First-principles data

gaseous cyclo[C(CHCH2)CHCHCHCHCH] by PBE0-D3(BJ) → shortest C-H interatomic distance 1.080 Å, longest C-H bond length 1.09 Å, minimum C–C bond length 1.330 Å, maximum carbon–carbon bond distance 1.46 Å
gaseous CH3C(CH2)OH by PBE0-D3(BJ) → shortest C-H interatomic distance 1.080 Å, longest C-H bond length 1.09 Å, minimum C–C bond length 1.330 Å, maximum carbon–carbon bond distance 1.49 Å, C-O bond distance 1.36 Å, O-H bond distance 0.96 Å
gaseous SiCl3OCH(CH2N(CH3)2)(CH3) by PBE0-D3(BJ) → shortest C-H interatomic distance 1.090 Å, longest C-H bond length 1.10 Å, C-C distance 1.51 Å, C-O bond distance 1.42 Å, C-N bond distance 1.45 Å, Si-O bond distance 1.60 Å
gaseous CH2BrI⁻, doublet, in loosely held pieces, anion of: bromoiodomethane by ωB97X-D3(BJ) → C-H distance (min.) 1.078 Å, r(C-Br) 1.864 Å, r(C-I) 3.682 Å
gaseous CH3CHNCH3 by PBE0-D3(BJ) → shortest C-H interatomic distance 1.090 Å, longest C-H bond length 1.10 Å, C-C distance 1.49 Å, shortest C-N interatomic distance 1.260 Å, longest C-N bond length 1.44 Å
gaseous tfac⁺, singlet, rearranged, cation of: the neutral radical of the trifluoroacetylacetonato ligand by ωB97X-D3(BJ) → C-H distance (min.) 1.097 Å, shortest C-C distance 1.443 Å, C-O distance (min.) 1.192 Å, C-F distance (min.) 1.313 Å
gaseous CH3C(CH2)CCH by PBE0-D3(BJ) → shortest C-H interatomic distance 1.060 Å, longest C-H bond length 1.09 Å, minimum C–C bond length 1.200 Å, maximum carbon–carbon bond distance 1.50 Å
gaseous CH3C(CH2)NCH2 by PBE0-D3(BJ) → shortest C-H interatomic distance 1.080 Å, longest C-H bond length 1.10 Å, shortest C-N interatomic distance 1.260 Å, longest C-N bond length 1.40 Å, minimum C–C bond length 1.330 Å, maximum carbon–carbon bond distance 1.49 Å
gaseous CH3NCCH2 by PBE0-D3(BJ) → shortest C-H interatomic distance 1.080 Å, longest C-H bond length 1.09 Å, C-C distance 1.31 Å, shortest C-N interatomic distance 1.210 Å, longest C-N bond length 1.45 Å
gaseous CF3CF2CH3⁻, doublet, much stretched, anion of: 1,1,1,2,2-pentafluoropropane by ωB97X-D3(BJ) (remark: the ion is at best metastable) → C-H distance (min.) 1.090 Å, shortest C-C distance 1.469 Å, C-F distance (min.) 1.345 Å
gaseous CH3CH2CHCH2 by PBE0-D3(BJ) → shortest C-H interatomic distance 1.080 Å, longest C-H bond length 1.10 Å, minimum C–C bond length 1.330 Å, maximum carbon–carbon bond distance 1.52 Å
gaseous nPrSH⁻, doublet, in loosely held pieces, anion of: 1-propanethiol by ωB97X-D3(BJ) (remark: the ion is at best metastable) → C-H distance (min.) 1.085 Å, shortest C-C distance 1.484 Å, S-H distance (min.) 1.343 Å
gaseous iPr-dad, iPr-dad: 1,4-diisopropyl-1,4-diazabutadiene by PBE0-D3(BJ) → shortest C-H interatomic distance 1.090 Å, longest C-H bond length 1.10 Å, minimum C–C bond length 1.460 Å, maximum carbon–carbon bond distance 1.52 Å, shortest C-N interatomic distance 1.260 Å, longest C-N bond length 1.45 Å
gaseous cyclo[CH(CH2CH3)CH2CH2CH2CH2CH2] by PBE0-D3(BJ) → shortest C-H interatomic distance 1.090 Å, longest C-H bond length 1.10 Å, minimum C–C bond length 1.520 Å, maximum carbon–carbon bond distance 1.53 Å
gaseous SiCl3N(CH3)2 by PBE0-D3(BJ) → shortest C-H interatomic distance 1.090 Å, longest C-H bond length 1.10 Å, C-N bond distance 1.45 Å, Si-N bond distance 1.69 Å, shortest Si-Cl interatomic distance 2.040 Å, longest Si-Cl bond length 2.05 Å
gaseous cyclo[C(CH3)(SiCl3)CHCHCHCH] by PBE0-D3(BJ) → shortest C-H interatomic distance 1.080 Å, longest C-H bond length 1.09 Å, minimum C–C bond length 1.350 Å, maximum carbon–carbon bond distance 1.53 Å, Si-C bond distance 1.89 Å, shortest Si-Cl interatomic distance 2.030 Å
gaseous CH3CH(CH3)NHCCH by PBE0-D3(BJ) → shortest C-H interatomic distance 1.060 Å, longest C-H bond length 1.10 Å, minimum C–C bond length 1.200 Å, maximum carbon–carbon bond distance 1.51 Å, shortest C-N interatomic distance 1.340 Å, longest C-N bond length 1.47 Å
gaseous CH2CHNH2 by PBE0-D3(BJ) → shortest C-H interatomic distance 1.080 Å, longest C-H bond length 1.09 Å, C-C distance 1.33 Å, C-N bond distance 1.38 Å, shortest N-H interatomic distance 1.000 Å, longest N-H bond length 1.01 Å
gaseous CH3CHCO by PBE0-D3(BJ) → shortest C-H interatomic distance 1.080 Å, longest C-H bond length 1.09 Å, minimum C–C bond length 1.310 Å, maximum carbon–carbon bond distance 1.50 Å, C-O bond distance 1.16 Å
gaseous CH2CCHC(CH2)OH by PBE0-D3(BJ) → shortest C-H interatomic distance 1.080 Å, longest C-H bond length 1.09 Å, minimum C–C bond length 1.300 Å, maximum carbon–carbon bond distance 1.46 Å, C-O bond distance 1.35 Å, O-H bond distance 0.96 Å
gaseous CH2CHCHCHCCH by PBE0-D3(BJ) → shortest C-H interatomic distance 1.060 Å, longest C-H bond length 1.09 Å, minimum C–C bond length 1.200 Å, maximum carbon–carbon bond distance 1.44 Å
gaseous cymene, cymene: p-cymene by PBE0-D3(BJ) → shortest C-H interatomic distance 1.080 Å, longest C-H bond length 1.09 Å, minimum C–C bond length 1.380 Å, maximum carbon–carbon bond distance 1.52 Å
gaseous CH3CCN(CH3)CH3 by PBE0-D3(BJ) → shortest C-H interatomic distance 1.090 Å, longest C-H bond length 1.10 Å, minimum C–C bond length 1.210 Å, maximum carbon–carbon bond distance 1.45 Å, shortest C-N interatomic distance 1.340 Å, longest C-N bond length 1.45 Å
gaseous CH3CH(OH)CH2NCH2 by PBE0-D3(BJ) → shortest C-H interatomic distance 1.090 Å, longest C-H bond length 1.10 Å, shortest C-N interatomic distance 1.260 Å, longest C-N bond length 1.44 Å, minimum C–C bond length 1.510 Å, maximum carbon–carbon bond distance 1.52 Å
gaseous cyclo[C(CH2CH3)(SiH3)CHCHCHCH] by PBE0-D3(BJ) → shortest C-H interatomic distance 1.080 Å, longest C-H bond length 1.09 Å, minimum C–C bond length 1.350 Å, maximum carbon–carbon bond distance 1.53 Å, Si-C bond distance 1.92 Å, shortest Si-H interatomic distance 1.480 Å